Simulation summary

| compound | space group | case | method | result |
|---|---|---|---|---|
| GaAs | P63mc | I1 stacking fault on (0001) | r2SCAN | expansion normal to the fault plane -0.019 Å; fault-induced potential step ΔV (electron potential energy), crossing towards the cation face 0.000 eV |
| Ge | Fd-3m | intrinsic-type stacking fault on the (111) plane, compressed by 3% perpendicular to the plane, with the work term for that constant stress included | r2SCAN | expansion normal to the fault plane 0.048 Å |